Relaxed structures from a DFT study of Si on In's site at the In core of the perfect 60° dislocation in InP (F-43m)

They can include metastable forms and reference structures, such as a clean host or a free molecule. Learned potentials proposed many of the starting structures, and made any amorphous part.

The defect in the dipole's cell (In287P288Si, charge +1), relaxed in r2SCAN:
576
Lattice="19.6787 -20.5315 -0.9592 23.5939 20.5315 0.4259 0 0 16.707" pbc="T T T"
P 23.957 -3.817 -0.066
In 19.055 -2.972 -0.069
In 26.368 -2.952 -0.066
P 16.714 -3.878 0.04
P 21.725 -7.243 0.123
P 29.093 -7.188 0.134
In 24.13 -6.388 0.088
P 31.582 -3.569 0.081
P 21.508 -17.536 0.216
In 23.969 -16.659 0.206
P 24.136 -14.091 0.225
In 26.583 -13.259 0.229
P 26.643 -10.67 0.191
In 21.785 -9.807 0.2
In 29.078 -9.806 0.214
In 16.911 -6.415 0.207
In 31.52 -6.233 0.187
P 11.418 -0.633 0.242
In 16.806 -16.677 0.278
P 16.952 -14.124 0.342
In 19.35 -13.237 0.266
P 19.385 -10.679 0.263
In 14.629 -9.84 0.399
P 14.554 -7.314 0.411
In 34.206 -2.905 0.407
P 12.246 -10.702 0.539
In 12.062 -3.086 0.456
In 9.827 -6.619 0.645
P 42.128 -0.465 0.591
In 37.48 0.435 0.619
P 35.007 -0.423 0.69
P 7.411 -7.338 0.77
P 9.803 -4.133 0.804
P 37.995 2.958 0.78
In 5.356 -2.934 0.935
P 31.016 3.312 0.924
In 33.446 4.11 0.894
In 35.875 7.321 0.893
P 33.449 6.6 1.013
P 6.038 -0.449 1.144
In 1.313 0.463 1.111
In 31.018 10.682 1.115
In 8.573 0.383 1.164
P 9.212 2.898 1.194
In 28.656 7.317 1.199
P 28.632 9.84 1.2
In 11.796 3.605 1.276
P 11.774 6.253 1.253
P 26.301 6.435 1.306
In 14.189 7.205 1.317
P 14.21 9.823 1.254
P 21.486 9.814 1.342
In 16.645 10.67 1.324
In 23.88 10.697 1.312
P 16.727 13.255 1.327
P 23.952 13.25 1.349
In 26.347 14.146 1.303
P 16.864 2.955 1.438
P 24.153 2.968 1.442
In 26.487 3.906 1.353
P 19.117 6.389 1.379
In 21.516 7.254 1.369
In 19.173 14.091 1.369
P 19.4 16.655 1.438
P 26.544 16.694 1.398
In 21.859 17.546 1.442
P 14.924 -0.555 1.464
In 19.27 3.824 1.466
In 17.265 0.404 1.626
P 22.177 -0.455 1.711
P 29.321 -0.411 1.673
In 24.538 0.434 1.699
In 31.406 0.909 1.868
P 20.29 -3.844 2.038
In 22.671 -2.983 1.998
P 27.689 -3.789 2.061
In 15.503 -3.003 2.11
In 30.132 -2.901 2.106
P 25.38 -7.236 2.188
In 20.493 -6.396 2.205
In 27.802 -6.376 2.204
In 20.349 -16.661 2.311
P 20.522 -14.102 2.349
In 22.941 -13.231 2.314
P 22.994 -10.664 2.29
P 30.278 -10.726 2.315
In 25.415 -9.815 2.271
P 18.115 -7.272 2.295
P 32.732 -7.164 2.3
P 17.924 -17.571 2.359
In 15.81 -13.229 2.44
In 18.194 -9.819 2.354
P 15.809 -10.693 2.476
In 13.366 -6.475 2.515
In 35.203 -6.391 2.453
P 13.223 -3.956 2.524
P 35.388 -3.809 2.508
In 11.057 -9.901 2.648
In 37.908 -2.995 2.571
P 11.019 -7.397 2.717
P 38.547 -0.485 2.711
In 41.006 0.432 2.687
In 34.025 0.727 2.768
In 6.287 -6.444 2.877
In 8.775 -3.178 2.921
In 36.922 3.933 2.865
P 6.373 -3.912 3.003
P 34.506 3.203 2.985
P 37.012 6.455 2.968
In 32.27 7.39 3.126
P 2.441 -0.432 3.195
In 4.913 0.461 3.227
In 29.898 4.064 3.179
P 32.224 9.895 3.188
P 9.523 -0.735 3.284
P 5.473 2.992 3.253
In 7.987 3.795 3.278
P 8.103 6.381 3.281
P 29.881 6.562 3.271
In 10.569 7.183 3.329
In 13.005 10.739 3.327
In 27.454 10.707 3.307
In 13.558 0.257 3.428
P 13.142 2.84 3.386
P 27.648 3.004 3.444
P 15.454 6.368 3.422
In 25.106 7.288 3.409
P 17.863 9.81 3.418
P 25.071 9.832 3.39
In 20.282 10.666 3.433
P 27.488 13.245 3.372
In 22.781 14.113 3.446
In 15.558 3.78 3.496
In 22.919 3.842 3.529
P 22.736 6.394 3.458
In 17.875 7.233 3.459
P 20.365 13.231 3.454
P 23.008 16.669 3.523
In 25.431 17.585 3.499
P 20.538 2.969 3.567
In 28.086 0.491 3.74
P 18.549 -0.456 3.756
P 25.768 -0.472 3.818
In 20.92 0.425 3.765
P 23.938 -3.847 4.111
In 19.056 -2.973 4.107
In 26.347 -2.994 4.117
P 16.715 -3.878 4.216
P 21.714 -7.256 4.3
P 29.09 -7.19 4.309
In 24.119 -6.41 4.266
P 31.574 -3.571 4.26
P 21.504 -17.537 4.395
In 16.782 -16.68 4.449
In 23.967 -16.661 4.384
P 24.135 -14.093 4.402
In 26.582 -13.26 4.405
In 19.344 -13.242 4.442
P 19.379 -10.686 4.439
P 26.642 -10.671 4.367
In 21.779 -9.817 4.377
In 29.077 -9.808 4.39
In 16.913 -6.416 4.384
In 31.517 -6.234 4.363
P 11.419 -0.628 4.415
P 16.945 -14.127 4.518
In 14.63 -9.842 4.578
P 14.556 -7.314 4.588
In 12.063 -3.08 4.634
In 34.19 -2.883 4.58
P 12.25 -10.707 4.718
In 9.83 -6.612 4.824
P 42.128 -0.466 4.768
P 34.921 -0.38 4.846
In 37.424 0.444 4.79
P 7.414 -7.328 4.949
P 37.962 2.963 4.946
P 9.804 -4.126 4.983
In 5.357 -2.935 5.11
In 33.439 4.078 5.133
In 35.866 7.313 5.074
P 31.09 3.179 5.244
P 33.447 6.58 5.193
P 6.037 -0.45 5.32
In 8.571 0.384 5.341
In 1.313 0.461 5.288
In 31.021 10.691 5.293
P 9.213 2.898 5.37
P 11.775 6.253 5.43
In 28.661 7.356 5.374
P 14.21 9.824 5.431
P 28.626 9.875 5.393
In 11.798 3.605 5.453
In 26.449 3.879 5.535
P 26.316 6.421 5.483
In 14.189 7.206 5.494
In 21.519 7.249 5.547
P 21.491 9.81 5.518
In 16.646 10.671 5.501
In 23.886 10.693 5.488
P 23.954 13.247 5.525
P 16.727 13.257 5.503
In 19.174 14.092 5.546
In 26.351 14.141 5.475
P 14.925 -0.555 5.641
P 16.868 2.955 5.614
P 24.114 2.956 5.638
In 19.276 3.822 5.64
P 19.119 6.387 5.556
P 19.4 16.655 5.615
P 26.546 16.69 5.572
In 21.86 17.545 5.619
In 17.266 0.403 5.803
P 22.163 -0.467 5.888
P 29.318 -0.433 5.862
In 24.523 0.421 5.871
P 20.284 -3.851 6.216
P 27.679 -3.811 6.24
In 22.664 -2.993 6.174
In 31.402 0.854 6.216
In 15.504 -3.003 6.286
In 30.118 -2.911 6.287
In 25.411 -9.824 6.449
P 25.374 -7.248 6.366
In 20.49 -6.402 6.382
In 27.796 -6.391 6.382
P 17.903 -17.568 6.533
In 20.335 -16.664 6.485
P 20.517 -14.106 6.525
In 22.936 -13.237 6.491
P 22.989 -10.67 6.467
P 30.278 -10.726 6.491
In 18.193 -9.822 6.532
P 18.112 -7.276 6.473
P 32.732 -7.164 6.475
In 15.808 -13.232 6.618
In 35.201 -6.383 6.625
P 15.809 -10.696 6.654
In 13.367 -6.475 6.691
P 13.224 -3.956 6.7
P 35.385 -3.798 6.675
In 37.905 -2.99 6.745
In 11.057 -9.902 6.822
P 11.02 -7.398 6.893
P 38.53 -0.475 6.869
In 40.994 0.434 6.854
In 34.028 0.692 7.023
In 6.288 -6.438 7.055
In 8.775 -3.174 7.099
In 36.933 3.925 7.061
P 37.012 6.449 7.147
P 6.373 -3.907 7.181
P 34.534 3.172 7.206
In 32.264 7.385 7.295
P 2.442 -0.437 7.371
In 4.914 0.459 7.404
P 5.474 2.99 7.428
In 29.923 4.045 7.379
P 29.878 6.551 7.441
P 32.224 9.892 7.363
P 9.524 -0.733 7.46
In 7.987 3.794 7.454
P 8.103 6.38 7.457
In 10.569 7.183 7.505
In 13.005 10.74 7.503
In 27.448 10.725 7.495
In 13.559 0.258 7.604
P 13.145 2.841 7.564
P 27.654 3.002 7.62
P 15.455 6.368 7.599
P 22.74 6.392 7.637
In 17.876 7.231 7.636
In 25.114 7.281 7.575
P 17.866 9.809 7.594
P 25.073 9.828 7.569
In 20.285 10.664 7.609
P 20.367 13.23 7.63
P 27.486 13.259 7.556
In 22.784 14.112 7.622
In 15.563 3.78 7.673
In 22.901 3.838 7.719
P 23.01 16.667 7.699
In 25.435 17.578 7.675
P 20.525 2.964 7.752
P 18.545 -0.459 7.935
In 20.917 0.42 7.944
In 28.062 0.484 7.909
P 25.751 -0.483 7.992
P 23.932 -3.854 8.288
In 19.053 -2.976 8.285
In 26.341 -3.002 8.292
In 24.116 -6.415 8.443
P 16.713 -3.881 8.394
P 31.576 -3.577 8.435
P 26.642 -10.674 8.544
P 21.711 -7.26 8.477
P 29.091 -7.196 8.487
In 31.517 -6.236 8.54
P 21.505 -17.538 8.563
In 16.779 -16.681 8.638
In 23.967 -16.662 8.557
P 24.134 -14.094 8.578
In 26.582 -13.262 8.581
In 19.342 -13.244 8.62
P 19.377 -10.688 8.617
In 21.777 -9.821 8.554
In 29.077 -9.811 8.567
In 16.911 -6.418 8.562
P 11.42 -0.628 8.592
P 16.943 -14.129 8.697
In 14.629 -9.844 8.755
P 14.554 -7.317 8.765
In 12.064 -3.08 8.811
In 34.198 -2.894 8.762
P 12.248 -10.709 8.894
P 42.122 -0.464 8.935
In 9.831 -6.612 8.999
In 37.457 0.44 8.978
P 7.414 -7.328 9.125
P 34.984 -0.411 9.061
P 37.961 2.963 9.15
P 9.805 -4.126 9.159
In 35.863 7.31 9.249
In 5.357 -2.936 9.29
In 33.432 4.071 9.325
P 33.445 6.574 9.364
P 6.038 -0.451 9.498
In 8.572 0.384 9.518
In 1.309 0.46 9.46
P 9.213 2.898 9.547
P 31.07 3.201 9.505
In 28.662 7.35 9.536
In 31.02 10.692 9.464
In 11.797 3.605 9.629
P 11.774 6.253 9.607
P 14.21 9.824 9.606
P 28.627 9.87 9.572
In 26.458 3.876 9.701
P 19.12 6.387 9.734
P 26.318 6.419 9.659
In 14.189 7.206 9.67
In 21.521 7.248 9.722
P 21.492 9.81 9.696
In 16.645 10.672 9.674
In 23.887 10.694 9.663
P 23.954 13.247 9.703
P 16.726 13.259 9.675
In 19.173 14.093 9.718
In 26.352 14.138 9.663
P 14.924 -0.556 9.819
P 16.869 2.955 9.796
P 24.122 2.956 9.821
In 19.278 3.822 9.828
P 19.399 16.658 9.786
P 26.547 16.688 9.755
In 21.859 17.546 9.793
P 29.311 -0.444 10.026
In 17.265 0.403 9.981
In 24.526 0.42 10.049
P 22.164 -0.467 10.068
In 31.406 0.832 10.332
P 20.283 -3.852 10.394
P 27.677 -3.815 10.415
In 22.663 -2.994 10.351
P 25.373 -7.249 10.543
In 15.503 -3.004 10.464
In 30.117 -2.918 10.458
P 22.99 -10.67 10.644
In 25.412 -9.824 10.625
In 20.488 -6.404 10.56
In 27.795 -6.394 10.558
P 17.926 -17.573 10.704
In 20.35 -16.663 10.659
P 20.521 -14.105 10.701
In 22.939 -13.236 10.667
P 30.277 -10.727 10.67
In 18.189 -9.825 10.71
P 18.11 -7.278 10.651
P 32.731 -7.166 10.653
In 15.803 -13.237 10.796
P 15.804 -10.7 10.833
In 35.203 -6.393 10.803
In 13.367 -6.475 10.867
P 13.223 -3.957 10.877
P 35.39 -3.812 10.855
In 37.908 -2.997 10.921
In 11.058 -9.901 10.997
In 41.01 0.429 11.036
P 11.019 -7.398 11.07
P 38.553 -0.487 11.055
In 6.287 -6.444 11.233
In 34.014 0.673 11.194
In 8.775 -3.178 11.276
In 36.896 3.919 11.257
P 37.004 6.444 11.325
P 6.373 -3.912 11.36
P 34.483 3.165 11.424
P 2.44 -0.432 11.545
In 32.268 7.393 11.46
P 32.224 9.897 11.537
P 9.524 -0.736 11.637
In 4.913 0.461 11.58
P 5.473 2.992 11.604
In 7.987 3.794 11.631
In 29.909 4.065 11.634
P 8.102 6.38 11.635
P 29.88 6.565 11.62
P 13.14 2.839 11.74
In 10.568 7.182 11.682
In 25.11 7.288 11.741
P 25.072 9.832 11.747
In 13.004 10.738 11.68
In 27.459 10.7 11.685
P 27.489 13.24 11.74
In 13.555 0.255 11.782
P 27.654 3 11.802
In 15.557 3.779 11.849
P 15.453 6.367 11.775
P 22.741 6.393 11.815
In 17.874 7.233 11.81
P 17.863 9.81 11.768
In 20.282 10.667 11.782
P 20.364 13.232 11.804
In 22.78 14.114 11.797
P 20.545 2.97 11.937
In 22.929 3.84 11.91
P 23.007 16.669 11.874
In 25.431 17.585 11.851
P 18.547 -0.457 12.113
In 20.918 0.424 12.121
In 28.084 0.485 12.083
P 25.769 -0.477 12.17
P 23.936 -3.848 12.465
In 19.055 -2.974 12.462
In 26.346 -2.998 12.466
In 24.119 -6.411 12.619
P 16.714 -3.88 12.571
P 31.575 -3.577 12.61
P 21.509 -17.536 12.743
In 23.97 -16.66 12.735
P 26.642 -10.671 12.722
In 21.779 -9.817 12.731
In 29.077 -9.809 12.745
P 21.714 -7.256 12.654
P 29.09 -7.192 12.666
In 16.911 -6.418 12.74
In 31.517 -6.236 12.717
In 16.805 -16.68 12.801
P 24.136 -14.092 12.755
In 26.583 -13.26 12.759
In 19.347 -13.242 12.795
P 19.38 -10.686 12.793
P 11.418 -0.632 12.773
P 16.949 -14.128 12.871
In 14.626 -9.844 12.933
P 14.553 -7.317 12.943
In 34.196 -2.909 12.937
In 12.061 -3.085 12.988
P 12.242 -10.708 13.073
P 42.134 -0.467 13.116
In 9.828 -6.618 13.176
P 34.983 -0.426 13.228
In 37.464 0.432 13.152
P 7.412 -7.337 13.304
P 9.802 -4.132 13.337
P 37.995 2.952 13.303
In 35.869 7.313 13.428
In 5.356 -2.935 13.465
In 33.403 4.101 13.547
P 33.44 6.593 13.54
In 1.316 0.463 13.639
In 31.019 10.684 13.642
P 6.037 -0.449 13.673
In 8.572 0.383 13.694
P 9.211 2.898 13.724
In 28.666 7.308 13.725
In 11.795 3.604 13.806
P 11.774 6.252 13.784
P 26.307 6.437 13.835
In 14.188 7.205 13.847
P 14.209 9.823 13.784
P 28.637 9.833 13.77
In 23.88 10.696 13.838
In 26.348 14.145 13.833
P 30.949 3.359 13.921
In 26.506 3.909 13.887
P 19.117 6.388 13.908
In 21.517 7.253 13.895
P 21.486 9.813 13.871
In 16.645 10.669 13.852
P 16.727 13.254 13.854
P 23.951 13.25 13.878
In 19.173 14.09 13.897
P 26.544 16.694 13.928
P 14.921 -0.56 13.997
P 16.863 2.953 13.969
P 24.171 2.973 14.019
In 19.269 3.823 13.997
P 19.401 16.654 13.965
In 21.86 17.545 13.971
P 22.175 -0.455 14.244
P 29.358 -0.404 14.207
In 17.262 0.4 14.157
In 24.535 0.433 14.219
In 22.67 -2.983 14.527
P 20.29 -3.844 14.571
P 27.69 -3.791 14.593
In 15.498 -3.01 14.641
In 30.132 -2.896 14.636
P 25.38 -7.237 14.72
In 20.494 -6.396 14.736
In 27.801 -6.376 14.737
In 31.392 0.932 14.667
In 20.351 -16.66 14.838
In 22.941 -13.231 14.844
P 22.993 -10.664 14.821
P 30.278 -10.726 14.846
In 25.415 -9.815 14.803
P 18.115 -7.273 14.828
P 32.732 -7.166 14.83
P 17.926 -17.569 14.884
P 20.523 -14.102 14.878
In 18.195 -9.819 14.886
In 15.814 -13.23 14.971
P 15.811 -10.693 15.008
In 13.354 -6.489 15.044
In 35.204 -6.396 14.981
P 35.392 -3.815 15.032
P 13.218 -3.968 15.053
In 37.91 -2.998 15.099
In 11.028 -9.932 15.176
P 11.005 -7.423 15.246
P 38.561 -0.49 15.229
In 41.016 0.432 15.211
In 6.287 -6.442 15.409
In 34.055 0.672 15.355
In 36.969 3.927 15.405
P 6.372 -3.91 15.535
In 8.774 -3.178 15.453
P 34.575 3.153 15.543
P 37.017 6.451 15.499
In 32.239 7.331 15.648
P 2.441 -0.432 15.726
P 32.188 9.842 15.716
P 9.524 -0.736 15.814
In 4.914 0.461 15.758
P 5.474 2.992 15.782
In 7.987 3.794 15.808
Si 29.911 4.088 15.811
P 29.853 6.349 15.814
P 8.103 6.381 15.812
In 27.446 10.721 15.848
P 13.14 2.839 15.917
In 10.569 7.183 15.86
In 25.102 7.294 15.927
P 17.862 9.81 15.947
P 25.067 9.837 15.922
In 13.005 10.738 15.858
P 27.485 13.254 15.909
In 13.554 0.255 15.958
P 27.864 3.135 15.971
In 15.556 3.779 16.026
P 15.453 6.367 15.952
P 22.734 6.398 15.988
In 17.874 7.233 15.988
In 20.281 10.667 15.961
P 20.364 13.232 15.983
In 22.78 14.114 15.975
In 25.431 17.585 16.028
P 20.53 2.968 16.104
In 22.904 3.846 16.069
P 23.007 16.669 16.053
P 18.549 -0.456 16.288
P 25.802 -0.41 16.342
In 20.92 0.425 16.297
In 28.127 0.537 16.253
